Crystal; System; Method; Remark; Result
Ga dangling bond (backed by two As and one O) with added NH2 near the interface of Al2O3 on cation-terminated In0.5Ga0.5As(001); depth 0.4 Å in In0.5Ga0.5As from interface 1, upper cation-terminated In0.5Ga0.5As(001)/Al2O3 interface; r²SCAN; "one site in one model; the site was built around H, so may be tight; a lower structure may be missing; not checked against measurements"; "free-radical NH2 binding energy (positive for binding), total charge 0 unchanged 3.38 eV; E_bind (> 0 for bound) with respect to free NH2•, EF at VBM(In0.5Ga0.5As) 2.82 eV; Eb relative to an isolated NH2 radical (positive if bound), EF at midgap of In0.5Ga0.5As 2.92 eV; binding energy relative to the gas-phase NH2 radical (positive when bound), Fermi energy at the CBM of In0.5Ga0.5As 3.01 eV"
Si dangling bond (backed by three C) with added NH2 near the interface of nitrided SiO2 on the polar faces of 4H-SiC; 4H-SiC (0001) Si-face/SiO2 after nitridation, interface 1, 0.7 Å into the 4H-SiC; HISS; "one site in one model; the site was built around H, so may be tight; a lower structure may be missing; its depth differs with its charge; not checked against measurements"; "free-radical NH2 binding energy (positive for binding), total charge 0 unchanged 4.56 eV; binding energy (positive if bound) relative to a free NH2 radical (Fermi level at the VBM of 4H-SiC) 2.74 eV; binding energy (positive if bound) relative to a free NH2 radical (Fermi level at mid-gap of 4H-SiC) 4.56 eV; binding energy (positive if bound) relative to a free NH2 radical (Fermi level at the CBM of 4H-SiC) 4.20 eV"
Ge dangling bond backed by Ge_2O, with added NH2, in the interface region of GeO2 on a Ge(001) substrate; at a depth of 0.8 Å in the Ge from interface 1; r²SCAN; "one site in one model; the site was built around H, so may be tight; a lower structure may be missing; the passivant also bonds to other atoms; its depth differs with its charge; not checked against measurements"; "free-radical NH2 binding energy (positive for binding), total charge 0 unchanged 3.38 eV; energy released on binding a free NH2 radical, EF at the VBM of Ge 3.38 eV; passivation energy relative to a free NH2 radical (positive for binding), mid-gap Fermi level in Ge 3.30 eV; binding energy relative to an isolated NH2 radical (positive if bound), EF at the Ge conduction-band minimum 3.17 eV"